A neutral Mg vacancy in MgY2Cu2 (space group P4/mbm) (30-atom cell, from the pure elements) was studied in r²SCAN, where its formation energy equals 1.59 eV.

Within HISS, the (110) surface of Fe5CoNi4 (space group P4/m) (7.9 Å film) (remark: doubtful: the cells may be in different spin or electronic states, so their differences needn't come from the stated change) is found to have a net magnetization of 2.12 μB/atom.